DFT results

When RhVO4 [Pnc2] is calculated with DFT-r2SCAN, the volume is 10.0 Å³/atom.
When Al₇C [P3, no. 143] is calculated with DFT-r2SCAN, the volume is 14.9 Å³/atom.
When PrEuTiO4 [P21/c] is calculated with r2SCAN+U, the volume is 13.9 Å³/atom.
When Cr₃Pd [Cmmm, no. 65] is calculated with DFT-r2SCAN, the volume is 14.1 Å³/atom.
When MnWN₂ [R3m, no. 160] is calculated with DFT-r2SCAN, the volume is 10.7 Å³/atom.
We ran DFT-r2SCAN on TiMo₂Si [P4₂/mmc, no. 131] and found that its volume is 14.7 Å³/atom.
When Pd₂SnRuTe₆ [Pnma, no. 62] is calculated with r2SCAN+rVV10, the volume is 24.6 Å³/atom.
We ran DFT-r2SCAN on MgGaAl₂ZrN₅ [R3m, no. 160] and found that its volume is 11.2 Å³/atom.
When TlCuF₆ [Fm-3m, no. 225] is calculated with DFT-r2SCAN, the volume is 16.2 Å³/atom.
When YRu₃P₄ [P-1, no. 2] is calculated with r2SCAN+rVV10, the volume is 15.3 Å³/atom.
When LuIrO₄ [C2/m, no. 12] is calculated with DFT-r2SCAN, the volume is 11.9 Å³/atom.
When GeIr₂O₇ [P2₁/c, no. 14] is calculated with r2SCAN+rVV10, the volume is 10.5 Å³/atom.
We ran DFT-r2SCAN on Y₆Fe₃Ni [Amm2, no. 38] and found that its volume is 23.6 Å³/atom.
When Ga2HfO3 [P21/c] is calculated with DFT-r2SCAN, the volume is 13.3 Å³/atom.
When LiCaGe₃ [P-3m1, no. 164] is calculated with DFT-r2SCAN, the volume is 21.2 Å³/atom.
When ZrTa₅C₂ [P2₁/m, no. 11] (nonmagnetic calculation) is calculated with DFT-r2SCAN, the volume is 15.4 Å³/atom.
When Mn3Zn2Ge5 [Cmcm] is calculated with DFT-r2SCAN, the volume is 17.5 Å³/atom.
When Ta2SbO7 [P1] is calculated with r2SCAN+rVV10, the volume is 12.2 Å³/atom.
When LaV₂Ag [Cmmm, no. 65] is calculated with DFT-r2SCAN, the volume is 21.6 Å³/atom.
We ran DFT-r2SCAN on SrCr3Si [P4/nmm] and found that its volume is 19.3 Å³/atom.
We ran r2SCAN+U on Ni₂Ga₂O₅ [P-1, no. 2] and found that its volume is 10.0 Å³/atom.
We ran r2SCAN+U+rVV10 on InCrBr₇ [P-1, no. 2] and found that its volume is 29.5 Å³/atom.
We ran DFT-r2SCAN on CaAl₅P₃ [P2₁/c, no. 14] and found that its volume is 20.4 Å³/atom.
When TiAu₆ [P4/n, no. 85] is calculated with DFT-r2SCAN, the volume is 17.1 Å³/atom.